First-principles data

Task: estimate the HSE06@PBE result for NaLaZr2O6 in I-42m.
Answer: calculated band gap Eg 5.67 eV

Task: estimate the DFT-PBEsol result for the (110) face of ordered InBr0.5I0.5 in Amm2 (9.8 Å thick).
Answer: VBM depth below vacuum 4.85 eV